Sc3P2Bi in P63/mmc, Hf substituting for Sc (3-fold site), 1 in 18 by vdW-DF3-opt1 → DOS within ~0.4 eV of E_F 0.406 states/eV per atom
rocksalt hafnium(III) nitride in Fm-3m, Cd_{Hf} center, 6.25% Cd doping by MS1 → DOS within ~0.4 eV of E_F 0.276 states/eV per atom
triclinic Sc5Co in P-1 by OFR2 → DOS within ~0.4 eV of E_F 1.231 states/eV per atom
orthorhombic Ni8AgCu4Sn3 in Pmmm, In_{Sn} center (site 1 of 2), site fraction 1/6 by PBEsol → DOS within ~0.4 eV of E_F 0.484 states/eV per atom
trigonal ZrCrGe in P31m, Vac_{Zr}⁰ center, simulation box of 27 atoms by rev-vdW-DF2 → DOS within ~0.4 eV of E_F 0.788 states/eV per atom, spin polarisation of the electronic states near the Fermi level -4.41 %, M_tot per cell 17.4 Bohr magnetons, maximum atom-resolved spin moment 2.324 Bohr magnetons
tetragonal dimanganese boride in I4/mcm, Fe_{Mn} center, site fraction 1/16 by HISS → DOS within ~0.4 eV of E_F 0.300 states/eV per atom, spin polarisation of the electronic states near the Fermi level -1.39 %, M_tot per cell 43.98 Bohr magnetons, maximum atom-resolved spin moment 3.065 Bohr magnetons
trigonal Sc3RuGa3Ge2 in P31m, Lu_{Sc} center, site fraction 1/9 by PBEsol → DOS within ~0.4 eV of E_F 0.325 states/eV per atom
cubic TiNi4Au in F-43m, Vac_{Au}⁰ center, simulation box of 24 atoms by LDA → DOS within ~0.4 eV of E_F 0.874 states/eV per atom
cubic titanium(IV) carbide, Ge_{Ti} center, site fraction 1/16 by r2SCAN+SOC → DOS within ~0.4 eV of E_F 0.149 states/eV per atom
Pt7Sb in Fm-3m, In substituting for Sb, 12.5% In by PBEsol → DOS within ~0.4 eV of E_F 1.031 states/eV per atom
cubic InCoSb in F-43m, In_{Co}⁰ center, simulation box of 24 atoms by r2SCAN → DOS within ~0.4 eV of E_F 0.398 states/eV per atom
cubic Y3AlO in Pm-3m, Ta_{Y} center, site fraction 1/24 by optB88-vdW → DOS within ~0.4 eV of E_F 0.572 states/eV per atom